First-principles data

crystal	symmetry	system	method	remark	result
a-SiO2 functionalized with OH at 4.1 groups/nm²	-	surface O atom (bonded to Si; accepting an H bond from N, accepting an H bond from O; 0.4 Å below the adsorbate-free surface's top heavy atom) beside reacted Zr(NEtMe)4 (turned into C12H34N4Zr (with H2 from the slab, on O)), coverage 0.69 per nm²	r2SCAN on r2SCAN+rVV10 geometries	one small patch, and a learned potential made the glass; the surface is metastable, as it has a lower form; other products may be lower	ground-state Bader charge of O -1.53 e; QTAIM charge of O in the presence of the core hole, including the hole's charge -0.85 e
monoclinic hafnium oxide	P2_1/c, no. 14	nitrogen–aluminum defect pair (NO–AlHf), charge +2, on the O site with 3 Hf at 2.04 to 2.14 Å	r2SCAN	-	Bader charge on a single O atom at 3.4 Å from the defect centre, the higher of 2 distinct values there -1.30 e; Bader charge on a single Hf atom at 3.4 Å from the defect centre 2.62 e; average Bader charge of 2 Hf atoms 3.7 Å from the defect center 2.67 e; Bader charge on a single O atom at 4.1 Å from the defect centre -1.31 e; Bader charge on a single O atom at 5.4 Å from the defect centre -1.32 e